Migration of the Fe interstitial in GaInO4Zn [P2/m, #10] (with its cations ordered, path: the lowest for long-range travel along one line, charge +3) was studied in r2SCAN (remark: the supercell may bias an open shell's anisotropy; not checked against measurements), where its dE_m/dε for in-plane biaxial strain, (001) plane (ε > 0 in tension) equals -40 meV/% and its slope of the hopping barrier versus tensile strain for uniaxial loading along [100] equals -46 meV/%.